- [Fe(H2NSO3)(H2O)5]²⁺ complex in water, octahedral, sextet, ligand bound by 1 sulfuryl O; ligand, in any protonation state: sulfamate: B3LYP-D4/C-PCM with no outer waters bond length from Fe to the ligand's sulfuryl O 1.964 Å, shortest bond length from Fe to water 2.049 Å, longest bond length from Fe to water 2.056 Å